First-principles data

At the r2SCAN+rVV10 level, Mg(ClO<sub>2</sub>)<sub>2</sub>·6H<sub>2</sub>O [P4<sub>2</sub>/nmc, No. 137] (remark: has imaginary modes; without LO-TO splitting) shows a highest phonon wavenumber at q = 0 (without LO–TO splitting) of 3570 cm-1.
According to r2SCAN meta-GGA, β-strontium carbodiimide has a highest polar LO phonon frequency of 2187 cm-1.
According to r2SCAN meta-GGA, Li<sub>2</sub>AgSn [F-43m, No. 216] has a T<sub>c</sub> assuming an effective Coulomb repulsion μ* of 0.10 of 0.26 K and a T<sub>c</sub> assuming an effective Coulomb repulsion μ* of 0.16 of 0.00 K.
According to r2SCAN+rVV10, ZnBeTe2 [R3m] (remark: without LO-TO splitting) has a highest phonon wavenumber at q = 0 (without LO–TO splitting) of 463 cm-1.
According to r2SCAN+SOC, holes in FeRuTe4 [No. 10] (remark: The undoped crystal's own electrons and holes change the coefficient by 10 μV/K or more up to 10¹⁹ per cm³ at 600 K and up to 10²⁰ at 900 K, and the second set's often at heavier doping and lower temperature too. Those values hang on the gap, and on giving electrons and holes the same relaxation time. r2SCAN usually makes a gap too narrow) has a thermoelectric power (TEP) at 600 K with doping of 1e+18 per cubic centimetre of 226 uV/K, a thermoelectric power (TEP) at 600 K with doping of 1e+19 per cubic centimetre of 326 uV/K, a thermoelectric power (TEP) at 600 K with doping of 1e+20 per cubic centimetre of 169 uV/K and a thermoelectric power (TEP) at 600 K with doping of 1e+21 per cubic centimetre of 72 uV/K.
According to r2SCAN+SOC, mobile holes (h⁺) in Zr<sub>2</sub>TiNi<sub>4</sub>Sb<sub>4</sub> [I-42m, No. 121] (remark: The undoped crystal's own electrons and holes change the coefficient by 10 μV/K or more up to 10¹⁸ per cm³ at 600 K and up to 10¹⁹ at 900 K, and the second set's often at heavier doping and lower temperature too. Those values, of which some even have their sign reversed, hang on the gap, and on giving electrons and holes the same relaxation time. HSE06 gives these bands a gap of 0.69 eV) has a (S²σ/τ)_max at T = 300 K subject to abs(S) ≥ 100 μV/K of 9.2 ×10¹⁰ W/(m K² s).
According to r2SCAN meta-GGA, Li<sub>2</sub>Ag<sub>3</sub>PuO<sub>6</sub> [C2/m, No. 12] (T/K = 300) has a median speed of the phonons responsible for heat conduction along the hardest heat-flow direction of 1.4 km s⁻¹ and a median lifetime of heat-carrying phonons along the direction of lowest thermal conductivity of 10 ps.
According to r2SCAN+SOC, electrons in ferroelectric LiNbO3 [R3c] has a thermoelectric power (TEP) at 900 K with doping of 1e+18 per cubic centimetre of -854 uV/K, a thermoelectric power (TEP) at 900 K with doping of 1e+19 per cubic centimetre of -656 uV/K, a thermoelectric power (TEP) at 900 K with doping of 1e+20 per cubic centimetre of -457 uV/K and a thermoelectric power (TEP) at 900 K with doping of 1e+21 per cubic centimetre of -260 uV/K.
According to r2SCAN+U, Li<sub>2</sub>VBr<sub>4</sub> [Cmmm, No. 65] has a root-mean-square displacement of Li along one axis at 298 K of 0.186 Å, a root-mean-square displacement of V along one axis at 298 K of 0.113 Å and a root-mean-square displacement of Br along one axis at 298 K of 0.124 Å.
According to r2SCAN meta-GGA, Mg<sub>2</sub>Ta<sub>2</sub>O<sub>7</sub> [P-1, No. 2] (T/K = 300) has a lattice thermal conductivity of 3.9 W/(m K), a phonon thermal conductivity of the isotopically pure crystal of 3.9 W/(m K), a lattice thermal conductivity κ<sub>L</sub> for 100 nm grains of 3.1 W/(m K), a phononic thermal diffusivity of 1.6 mm²/s, a volumetric specific heat at constant volume of 2.43 MJ/(m³ K) and a heat-capacity-weighted anharmonic phonon linewidth as a percentage of frequency of 3.2.
At the r2SCAN+U and HSE06 level, Mg<sub>3</sub>Fe<sub>2</sub>O<sub>7</sub> [Cmc2<sub>1</sub>, No. 36] shows a largest longitudinal piezoelectric stress constant of 1.40 C/m², a piezoelectric coefficient d<sub>33</sub> maximized over crystal orientation of 7.7 pC/N, a max. shear d coefficient of 14.8 pC/N, a hydrostatic piezoelectric strain coefficient (magnitude) of 2.5 pC/N, an effective g<sub>33</sub> along the optimum direction of 36.0 mV m/N and a highest electromechanical coupling constant K² (thickness mode) of 3.6 %.
At the r2SCAN meta-GGA level, CdSeO<sub>4</sub>·H<sub>2</sub>O [P2<sub>1</sub>/c, No. 14] (T/K = 300) shows a median mean free path (MFP) of heat-conducting phonons of 17 nm, a median v<sub>g</sub> (heat carriers) of 1.8 km s⁻¹ and a thermal-conductivity-weighted median phonon lifetime of 8.5 ps.